DFT results

formula  system  method  remark  0 K bond dissociation energy [eV]
the gas-phase dissociation In(tBu)3 → In(tBu)2 + tBu  -  r²SCAN-D4//ωB97X-D3(BJ)  not checked against measurements  1.68
dissociation of gaseous SnF(NH2)2 into SnF(NH2) and NH2  -  ωB97M-V//ωB97X-D3(BJ)  not checked against measurements  1.11
cleavage of the Sn(NH2)2–F bond in gas-phase SnF(NH2)2  -  CCSD(T)//ωB97X-D3(BJ)  not checked against measurements  3.12
cleavage of the TaCl2Br–Cl bond in gas-phase TaCl3Br  -  PBE0-D3(BJ)//ωB97X-D3(BJ)  not checked against measurements; a ground state's spin is unsure  4.46
the gas-phase dissociation In(NH2)3 → In(NH2)2 + NH2  -  PBE0-D3(BJ)//ωB97X-D3(BJ)  not checked against measurements  2.89
the gas-phase dissociation GeH3I → GeH2I + H  -  r²SCAN-D4//ωB97X-D3(BJ)  not checked against measurements  3.30
dissociation of gaseous HfCl4(NH3) into HfCl4 and NH3  -  CCSD(T)//ωB97X-D3(BJ)  not checked against measurements  0.98
gas-phase dissociation InBr3(py) → InBr2(py) + Br  py: pyridine  PBE0-D3(BJ)//ωB97X-D3(BJ)  not checked against measurements  3.44
gas-phase dissociation AlH(vinyl) → AlH + C2H3  -  CCSD(T)//ωB97X-D3(BJ)  not checked against measurements  2.30
gas-phase dissociation SiMe3(Me-amd) → SiMe3 + Me-amd  Me-amd: N,N'-dimethylacetamidinato  PBE0-D3(BJ)//ωB97X-D3(BJ)  not checked against measurements  3.88
the gas-phase dissociation MnF → Mn + F  -  CCSD(T)//ωB97X-D3(BJ)  not checked against measurements  4.62
gas-phase dissociation PMe2(OSiMe3) → PMe(OSiMe3) + CH3  -  r²SCAN-D4//ωB97X-D3(BJ)  not checked against measurements  2.78
gas-phase dissociation tBu-amd → CH3CNC(CH3)3 + NtBu  parent molecule: the neutral radical of the N,N'-di-tert-butylacetamidinato ligand  B2GP-PLYP-D3(BJ)//ωB97X-D3(BJ)  not checked against measurements  2.96
dissociation of gaseous RhF2(OH) into RhF2 and OH  -  CCSD(T)//ωB97X-D3(BJ)  not checked against measurements  2.04
gas-phase dissociation BMeEt → BMe + C2H5  -  r²SCAN-D4//ωB97X-D3(BJ)  not checked against measurements  3.24
cleavage of the Al(SiCl3)Cl–Cl bond in gas-phase Al(SiCl3)Cl2  -  PBE0-D3(BJ)//ωB97X-D3(BJ)  not checked against measurements  4.80
reaction ZnO(g) → Zn(g) + O(g)  -  PBE0-D3(BJ)//ωB97X-D3(BJ)  not checked against measurements; the neutral has a lower form  1.20
cleavage of the SiCl2–Br bond in gas-phase SiCl2Br  -  B2GP-PLYP-D3(BJ)//ωB97X-D3(BJ)  not checked against measurements  2.17
the gas-phase dissociation SnH(NH2)3 → Sn(NH2)3 + H  -  B2GP-PLYP-D3(BJ)//ωB97X-D3(BJ)  not checked against measurements  2.88
gas-phase dissociation GeCl2(NEtMe) → GeCl(NEtMe) + Cl  -  ωB97M-V//ωB97X-D3(BJ)  not checked against measurements  1.95
dissociation of gaseous Rh(C2H4)(CO) into Rh(CO) and C2H4  -  ωB97M-V//ωB97X-D3(BJ)  not checked against measurements  1.22
the gas-phase dissociation HfCl3I → HfCl3 + I  -  CCSD(T)//ωB97X-D3(BJ)  not checked against measurements  3.65
gas-phase dissociation SiMe3(iBu) → SiMe2(iBu) + CH3  -  B2GP-PLYP-D3(BJ)//ωB97X-D3(BJ)  not checked against measurements  3.81
the gas-phase dissociation PCl2(OiPr) → PCl2 + OiPr  -  r²SCAN-D4//ωB97X-D3(BJ)  not checked against measurements  3.56
cleavage of the AlOF–F bond in gas-phase AlOF2  -  CCSD(T)//ωB97X-D3(BJ)  not checked against measurements  4.94
cleavage of the WO2–H bond in gas-phase WO2H  -  ωB97M-V//ωB97X-D3(BJ)  not checked against measurements; spin-contaminated  3.32
the gas-phase dissociation RhCl(CO)2 → Rh(CO)2 + Cl  -  CCSD(T)//ωB97X-D3(BJ)  not checked against measurements  3.74
the gas-phase dissociation Ru(EtCp)Et(CO) → Ru(EtCp)(CO) + C2H5  -  ωB97M-V//ωB97X-D3(BJ)  not checked against measurements  2.94
gas-phase dissociation Mg(thd) → Mg + thd  thd: 2,2,6,6-tetramethyl-3,5-heptanedionato  B2GP-PLYP-D3(BJ)//ωB97X-D3(BJ)  not checked against measurements  3.56
gas-phase dissociation GeF4(NCMe) → GeF4 + MeCN  NCMe: acetonitrile  B2GP-PLYP-D3(BJ)//ωB97X-D3(BJ)  not checked against measurements  0.32
gas-phase dissociation AlMe2(hfac) → AlMe(hfac) + CH3  hfac: hexafluoroacetylacetonato  B2GP-PLYP-D3(BJ)//ωB97X-D3(BJ)  not checked against measurements  2.60
cleavage of the CrOI2–O bond in gas-phase CrO2I2  -  r²SCAN-D4//ωB97X-D3(BJ)  not checked against measurements; the double hybrid and the other functionals disagree  4.82